Computed values

Within SCAN+rVV10, neutral Sr on the Nb site in strontium iron niobate (space group P21/c, monoclinic) (40-atom cell, μi = μi(pure element)) (remark: not the ground state; doubtful: it includes the strain energy of another functional's geometry) is found to have a formation energy E_f of 5.7 eV.

Within PET-MAD-S 1.6+D3(BJ) (machine-learned potential), a sheet of In5Ga3Te4Se4 (space group Cm) (2 layers) is found to have an energy of cleavage of 0.3 J/m2.

Within LDA, a two-dimensional structure of Sn2PtSe6 (space group R-3, rhombohedral) (1-layer-thick film) is found to have an electron affinity χ of 4.8 eV.

Within r2SCAN, K2SrZn2Se2S2 (space group Cm, monoclinic) is found to have a direction-averaged hole mass mh (harmonic mean) of 0.876 mₑ and a mixing enthalpy with respect to C2/m K2SrZn2S4 and C2/m K2SrZn2Se4 of 4.614 meV atom⁻¹.

a (11-20)-oriented copper diselenide surface (space group P63/mmc, hexagonal) (9.5 Å thick) was studied in SCAN+rVV10, where its E_vac − EF equals 5.3 eV.

Within AM05, a (11-20)-oriented PtCuAl3 surface (space group P3m1, trigonal) (4.2 Å thick) (remark: doubtful: it includes the strain energy of another functional's geometry) is found to have a surface energy of 1.5 J/m2.

NbCoP (space group Pnma) was studied in PET-MAD-S 1.6 (machine-learned potential), where its volume equals 13 Å³ per atom.

VMoPt4Si6 (space group Pm, monoclinic) was studied in r2SCAN, where its lattice parameter along the a axis equals 5.466 Å, its lattice constant b equals 3.481 Å and its lattice constant c equals 9.142 Å.

Ta2Ni3Rh (space group Amm2, orthorhombic) was studied in PBEsol (remark: doubtful: the cell and its end members may not have kept one structure), where its mixing enthalpy with respect to Immm TaRh2 and Immm TaNi2 equals -2.638 meV atom⁻¹.

Cl substituting for Se in alpha-SnSe (space group Pnma) (25% Cl) was studied in HSE06, where its computed energy gap between occupied and unoccupied states equals 0.000 eV.

A two-dimensional structure of Na2HfI6 (space group R-3, rhombohedral) (1-layer-thick film) was studied in rev-vdW-DF2, where its ionisation energy equals 6.7 eV.

Within r2SCAN, a (100)-oriented Ta4Cr surface (space group I4/m, tetragonal) (10.8 Å thick) is found to have an E_vac − EF of 4.0 eV.

Within rev-vdW-DF2, neutral Ge on the Se site in La5GeSe4 (space group I4/m, tetragonal) (periodic cell with 30 atoms) is found to have a density of states within about 0.4 eV of the Fermi energy of 0.390 states/eV per atom.

Within r2SCAN, Fe2SiGe (space group P4/mmm, tetragonal) is found to have a GH of 85.84 GPa, a Young's modulus (Voigt–Reuss–Hill average) of 229.8 GPa, a mixing enthalpy with respect to Pm-3m FeSi and Pm-3m FeGe of 43.06 meV atom⁻¹, a polycrystalline Poisson's ratio ν (Hill average) of 0.339, a polycrystalline longitudinal sound velocity of 6.603 km/s and a S-wave velocity of the polycrystalline material of 3.261 km/s.

Neutral Ir on the Ga site in FeIrGa (space group P-62m, hexagonal) (27-atom cell, μi = μi(pure element)) was studied in PBEsol, where its formation energy E_f equals 0.8 eV.

Ga5Al7 (space group C2/m, monoclinic) was studied in SCAN+rVV10, where its density of states within about 0.4 eV of the Fermi energy equals 0.410 states/eV per atom.

Within r2SCAN, Nb substituting for Au in purple plague (AuAl2) (space group Fm-3m) (1 in 8) is found to have a density of states within about 0.4 eV of the Fermi energy of 0.290 states/eV per atom.

a (110)-oriented LaZnSi surface (space group I41md, tetragonal) (4.5 Å thick) was studied in AM05, where its E_vac − EF equals 2.7 eV.

A neutral As-site vacancy (site 1 of 2) in La6GeAs3S2 (space group P-1, triclinic) (periodic cell with 36 atoms) was studied in HSE06, where its density of states within about 0.4 eV of the Fermi energy equals 0.290 states/eV per atom.

The (11-20) surface of Ba2PtCu (space group R3m) (8.9 Å film) was studied in r2SCAN+SOC (remark: doubtful: it includes the strain energy of another functional's geometry), where its surface energy equals 0.6 J/m2.

Within HSE06, a (10-10)-oriented LaScNi2Sn2 surface (space group P-3m1, trigonal) (15.3 Å thick) is found to have a density of states within about 0.2 eV of the Fermi energy of 0.426 states/eV per atom.

Within r2SCAN+rVV10, Li2PbMnCl6 (space group R-3, rhombohedral) is found to have an average electron effective mass of 1.14 mₑ.

Within MACE-MPA-0 (machine-learned potential), a Bi-for-Sr substitution (12-fold site) in Ruddlesden–Popper Sr3Ti2O7 (space group I4/mmm, tetragonal) (1-in-6 replacement) is found to have a substitution energy of 4.8 eV.

a (11-20)-oriented Ga3Al2P4Sb surface (space group R3m, rhombohedral) (3.9 Å thick) was studied in SCAN+rVV10, where its electron affinity χ equals 3.7 eV.